Calculated properties

Within GGA-PBEsol, Y2CoIn2 intermetallic in C2/m, monoclinic is found to have an average distance d_avg from In to the 3 nearest atoms of 2.813 Å.
scandium aluminum indium selenide (Sc2AlInSe6) in Cm, monoclinic was studied in r2SCAN+D3(BJ), where its average distance d_avg from In to the 3 nearest atoms equals 2.584 Å and its average distance d_avg from Al to the 3 nearest atoms equals 2.436 Å.